We ran PW91 on Ga4PAsSb2 (#8) (+1.6% biaxial strain parallel to (001)) and found that its volume is 26.4 A^3/atom.
We ran r2SCAN on CdZn5S6 (P3m1) (at 1.5 GPa) and found that its volume is 20.1 A^3/atom.